Computed values

r2SCAN+rVV10 run on KAg2Br4 in C2/c finished: volume = 29 Å^3/atom
r²SCAN run on Ca3Rh2Ga4 in C2/m finished: volume = 21 Å^3/atom
r²SCAN run on YScIr2Ga4 in Amm2 finished: volume = 17 Å^3/atom
r²SCAN run on Ca2Rh2In in C2/c finished: volume = 22 Å^3/atom
r2SCAN+rVV10 run on RbAmTe2 in P6_3/mmc finished: volume = 39 Å^3/atom
r²SCAN run on Nb4Co4Si7 in I4/mmm finished: volume = 13 Å^3/atom
r²SCAN run on Y11Ni4Zn9 in Cmmm finished: volume = 21 Å^3/atom
r²SCAN run on La3Ga2Si3 in Cmcm finished: volume = 24 Å^3/atom
r²SCAN run on Ag2Cu3F8 in C2/m finished: volume = 14 Å^3/atom
r²SCAN run on SrPdPtSn2 in I-4m2 finished: volume = 24 Å^3/atom
r²SCAN run on VMn2Al5 in I4/mmm finished: volume = 14 Å^3/atom
r²SCAN run on CaMgAu5 in I-4m2 finished: volume = 19 Å^3/atom
r²SCAN run on TaWMo2 in P4/mmm finished: volume = 16 Å^3/atom
r²SCAN run on CaMgAg4In2 in R-3m finished: volume = 20 Å^3/atom
r²SCAN run on YScGa in Pnma finished: volume = 24 Å^3/atom
r²SCAN run on Ba2PaAmO6 in R-3m finished: volume = 18 Å^3/atom
r2SCAN+rVV10 run on PdAu2F6 in P-1 finished: volume = 14 Å^3/atom
r²SCAN run on MnFe6Co2 in C2/m finished: volume = 12 Å^3/atom
r²SCAN run on Ce2NpO6 in P-3m1 finished: volume = 13 Å^3/atom
r2SCAN+rVV10 run on C26H42Cl4N4O in P1 finished: volume = 9 Å^3/atom
r²SCAN run on Sr5Zn in P4/mmm finished: volume = 47 Å^3/atom
r2SCAN+rVV10 run on BaAgCuCl5 in C2/c finished: volume = 26 Å^3/atom
r²SCAN run on Hf5Co4Rh in P4/mmm finished: volume = 16 Å^3/atom
r2SCAN+rVV10 run on CsAcHfS4 in P2_1/m finished: volume = 32 Å^3/atom